Computed values

compound; system; theory; remark; result
otherwise H-terminated Si(001)-2×1; band of the antisymmetric deformation of SiH3 bonded to Ge (4 modes per cell) at the reacting site after the step Si2H6(g) → SiH3* + SiH3* (at the two atoms of one dimer (bare Ge and bare Ge)), 2.4 nm² cell; r2SCAN+rVV10; "not checked against measurements; the product may have lower forms"; integrated IR absorption intensity per cell, polarised along the surface normal 4.6 km/mol
α-cristobalite SiO2(101) with 4.9 single silanols per nm²; "band of the bend of OH bonded to Si (the higher in wavenumber of 2 such; one mode per cell) at the reacting site after the step Hf-O-H* + InMe3 → Hf-O-InMe2* + CH4 (earlier: HfCl4 binds at O-H and loses Cl as HCl, then H2O replaces the grafted group's Cl with OH, releasing HCl (three times)), 1.6 nm² cell"; PBEsol; "not checked against measurements; noisy force constants; the product may have lower forms; rough, from few k-points"; in-plane IR intensity per cell (x + y) 3.6 km/mol
Ru(0001) + 1/4 ML O (hcp hollows, 2×2); band of the Ru-O stretch of O bonded to three Ru and Si (one mode per cell) at the reacting site after the step SiMe3(NMe2) → SiMe3* + NMe2*, 1.0 nm² cell; PBEsol; "not checked against measurements; the product may have lower forms"; integrated IR absorption intensity per cell, polarised along the surface normal 0.0 km/mol
InGaZnO₄ (amorphous, surface OH: 6.9 nm⁻²); "band of the bend of OH bonded to two Zn (the lower in wavenumber of 2 such; one mode per cell) at the reacting site after the step O-H* + HfCl4 → O-HfCl3* + HCl, 1.2 nm² cell"; rev-vdW-DF2; "not checked against measurements; one small patch, and a learned potential made the glass; the product may have lower forms"; integrated IR absorption intensity per cell, polarised along the surface normal 0.0 km/mol
monoclinic HfO₂(001) after amination, bearing bridging NH₂ at 3.8 nm⁻² and bridging OH at 3.8 nm⁻²; "band of the Mo-O stretch of O bonded to Hf and Mo (mixed with the wag of NH2 bonded to two Hf; one mode per cell) at the reacting site after the step N-H* + MoO2Cl2 → N-MoO2Cl* + HCl, 1.1 nm² cell"; rev-vdW-DF2; "not checked against measurements; the product may have lower forms"; integrated IR absorption intensity per cell, polarised along the surface normal 0.9 km/mol
hydroxylated α-Al₂O₃(0001) slab bearing 15.3 bridging OH per square nanometer of surface; band of the O-H stretch of hydrogen-bonded OH bonded to two Al (3 modes per cell) at the reacting site after the step O-H* + SiCl4 → O-SiCl3* + HCl, 1.4 nm² cell; r2SCAN+rVV10; "not checked against measurements; the product may have lower forms"; integrated IR absorption intensity per cell, polarised along the surface normal 280 km/mol
β-Si3N4(0001) with 6.0 NH2 and 6.0 NH per nm²; "band of the umbrella of CH3 bonded to N (mixed with the antisymmetric deformation of CH3 bonded to Si; 2 modes per cell) at the reacting site after the step N-H* + SiMe3(NMe2) → N-SiMe2(NMe2)* + CH4, 1.5 nm² cell"; PBEsol; "not checked against measurements; the product may have lower forms; rough, from few k-points"; in-plane IR intensity per cell (x + y) 3.5 km/mol